Simulation summary

Hf substituting for W (site 1 of 2) in W3Mo3Al2 in Pmm2 (1 in 12) was studied in HSE06, where its substitution energy E_sub equals -0.04 eV. Within r²SCAN, a substitutional Sb impurity at the Ge site in trigonal Al4Ge2Y3 in P31m (1 in 6) is found to have a substitution energy E_sub of 0.31 eV.